Formula & Symmetry & Case & Functional & Remark & Result & measured \\
\hline
Ti$_{2}$TaVS$_{8}$ & Cmm2 & - & DFT-PBE & - & net magnetic moment μ 0.1 Bohr magnetons per atom & - \\
InAlPAs & Pm & +3% uniaxial strain along [010], other dimensions held & mBJ & - & calculated smallest valence-to-conduction band gap at the same k-point 1.660 eV & - \\
Bi$_{4}$Sb$_{2}$Te$_{9}$ & - & ultrathin sheet, in-plane ε$_{xx}$ = ε$_{yy}$ = +1% & r2SCAN+D3(BJ) & doubtful & IP 5.4 eV & - \\
CsAgPb2Br6 & P4/mmm & - & PET-OMAD-S (machine-learned potential) & - & lowest Γ-point phonon frequency excluding acoustic modes (imaginary reported as negative) -72.88 cm-1 & - \\
HfZrS3Se & P3m1 & +2% uniaxial strain along [0001] & DFT (LDA) & doubtful: the gap is so narrow that the bands may be inverted & m$_{h}$* (harmonic average over directions) 0.274 m_e & - \\
TiSiO$_{4}$ & F$\bar{4}$3m & - & hybrid DFT (HSE06) & - & calculated smallest valence-to-conduction band gap at the same k-point 6.011 eV & - \\
Li$_{2}$Ni$_{3}$NbO$_{8}$ & P6$_{3}$mc & (0001)-plane biaxial strain: -4.5% & DFT-PBE & - & ε$_{⊥}$ (normal to the (0001) plane) 3.962 % & - \\
L10 NiFe & P4/mmm & -1.5% biaxial strain in the (001) plane & DFT-PBEsol & - & DOS within ~0.2 eV of E$_{F}$ 0.635 states/eV per atom; mean carrier speed at the Fermi energy 4.621 10⁵ m/s; spin polarization P close to the Fermi level -23.59 %; highest spin moment of any atom 2.493 Bohr magnetons; energy difference ΔE with respect to the unstrained lattice 4.986 meV/atom; mean in-plane stress (negative in compression) -4.215 GPa & unstrained Fe0.5Ni0.5 (alloy, Fm-3m): ordered moment = 2.54 μB (single crystal, for Fe, 300 K, disordered, neutron scattering) \\
W3ReS4Se4 & P3m1 & at 4 GPa & GFN1-xTB (tight binding) & - & cell volume per atom 17 Å^3/atom & - \\
GaAlSb$_{2}$ & P3m1 & - & DFT-PBEsol & - & D$_{calc}$ 4.913 g/cm3; average nearest-neighbor distance ⟨d$_{NN}$⟩ 2.650 Å; a-axis lattice constant 4.320 Å; unit cell dimension c 7.115 Å; ⟨d⟩ from the Sb site to its 4 NNs 2.653 Å & - \\
In3AuSn & Cm & +2.4% biaxial strain in the (001) plane, other dimensions held & DFT-PBEsol & - & average nearest-neighbor distance ⟨d$_{NN}$⟩ 3.037 Å; min. Sn–1NN distance 3.139 Å; distance from tin to the furthest atom in its first coordination sphere 3.581 Å & - \\
Hf$_{2}$TiCrN$_{4}$ & P2/m & (100)-plane biaxial strain: +1% & PET-OMat-S (machine-learned potential) & - & cell volume per atom 11 Å^3/atom & - \\